{"formula": "PdP3O9", "sg": "P-1, triclinic", "case": "at a temperature of 600 K", "xc": "r²SCAN", "lattice thermal conductivity within one 100 nm grain (a) [W/(m K)]": 1.8, "lattice thermal conductivity within one 100 nm grain (b) [W/(m K)]": 2.0, "lattice thermal conductivity within one 100 nm grain (c) [W/(m K)]": 2.2}
{"formula": "Ag2Ta4O11", "sg": "R-3c, rhombohedral", "case": "at a temperature of 300 K", "xc": "r²SCAN", "lattice thermal conductivity within one 100 nm grain (a) [W/(m K)]": 1.3, "lattice thermal conductivity within one 100 nm grain (b) [W/(m K)]": 1.3, "lattice thermal conductivity within one 100 nm grain (c) [W/(m K)]": 1.9}